CaSiO3 (Cmcm)
functional: r2SCAN
theoretical E_gap: 5.4 eV

Mo2TaTe4(110) surface (P-1)
functional: r2SCAN
work function Φ: 5.0 eV

Mn6LiSi6 (P6/mmm)
functional: r2SCAN
bulk elastic modulus: 142 GPa

AgRb5P2 (P63/mmc), neutral V_{Ag} defect
functional: r2SCAN+rVV10
ΔM_tot per vacancy: 0.98 μB

Ga9Mg3As11 (R3m)
functional: r2SCAN
net magnetic moment μ: 0.0 μB per atom

InBaSe(001) surface (P4/nmm)
functional: r2SCAN+rVV10
γ_surf: 0.4 J m-2

TaPO5 (P-4m2)
functional: HSE06
theoretical E_gap: 3.6 eV

Nb2Cu3O8 (P-1)
functional: r2SCAN+U
modulus of rigidity (G): 55 GPa
Young's modulus E: 143 GPa

KGdSnO4 (P-421m)
functional: HSE06
theoretical minimum direct band gap: 3.77 eV

PrYSiO4Te (Pbcm)
functional: r2SCAN
remark: 4f moments left out
net magnetic moment μ: 0.0 μB per atom

FeGe (Immm)
functional: r2SCAN
modulus of rigidity (G): 83 GPa
Young's modulus E: 203 GPa

HfCaO3 (R-3)
functional: r2SCAN
volume per atom: 13 Å³ per atom

Zn6PdRh7Te (P4mm)
functional: r2SCAN
volume per atom: 14 Å³ per atom

GaAgLu2 (Fm-3m)
functional: r2SCAN
formation energy: -0.5 eV atom⁻¹

Sn4Sr3As4 (C2/m)
functional: r2SCAN+rVV10
theoretical density: 5.45 g/cc
energy relative to competing phases: 50 meV atom⁻¹
cohesive energy per atom: 3.66 eV atom⁻¹
N(EF): 0.25 per eV per atom

SnCd30Se16S16 (Cm)
functional: r2SCAN+rVV10
theoretical density: 5.21 g/cc
energy relative to competing phases: 23 meV atom⁻¹
cohesive energy per atom: 2.88 eV atom⁻¹

Mo6N7 (Fm-3m)
functional: r2SCAN
net magnetic moment μ: 0.0 μB per atom

Nb3Pb2AgO10 (Imm2)
functional: HSEsol
theoretical E_gap: 1.2 eV

InLiN (P-3m1)
functional: r2SCAN
net magnetic moment μ: 0.0 μB per atom

Mn2Ba4O7 (Cmce)
functional: r2SCAN
largest atomic magnetic moment: 3.10 μB
saturation magnetization: 0.00 T
energy advantage of parallel spin alignment over the best alternative arrangement: -34 meV per magnetic atom

Pd7Nb3Te2(001) surface (Immm)
functional: r2SCAN
remark: on (001), nearest to Te
dissociative adsorption barrier of gas-phase H2S (r2SCAN): 2.06 eV
activation barrier Ea for H2S(ads) dissociation calculated with the r2SCAN functional: 2.15 eV
r2SCAN transition-state energy for H2S dissociation: 2.06 eV

Zn9Mg34Nd3Ca9Li3 (R3m)
functional: r2SCAN
remark: 4f moments left out; the magnetic order is undecided
net magnetic moment μ: 0.0 μB per atom

ZnBeP4(110) surface (P43)
functional: the study of adsorption in HSE06+D4 (starting from r2SCAN's structures)
CO adsorption energy (HSE06+D4): -0.97 eV

Ga38As33 (P31m), no spin
functional: r2SCAN+rVV10
volume per atom: 23 Å³ per atom

K2CuGaAs2 (P42/m)
functional: r2SCAN+rVV10
bulk elastic modulus: 27 GPa

Cd8K16OTe15 (Pmn21)
functional: r2SCAN+rVV10
formation energy: -1.0 eV atom⁻¹

Li3In17N18 (Pm)
functional: r2SCAN
bulk elastic modulus: 132 GPa

W3B2C2 (P-6m2)
functional: r2SCAN
bulk elastic modulus: 378 GPa

CdBeGe2As4 (Pc), put: acceptor, on: cation, density: saturated, kelvin: 300, level: hse06-edges
functional: py-sc-fermi, on r2SCAN's energies with HSE06's band edges
log10 of the free hole concentration in cm⁻³ at 300 K: 18.6
Fermi level position above the valence band edge at 300 K: 0.02 eV

Zr2C (R-3m)
functional: RPA on RPBE's orbitals, for r2SCAN+rVV10's lowest face
surface energy γ (RPA): 1.77 J m-2

Mg2Zn9GeF24 (C2/m)
functional: HSE06
volume per atom: 12 Å³ per atom

Ti2B2O7(11-2) surface (C2/c)
functional: r2SCAN
γ_surf: 0.6 J m-2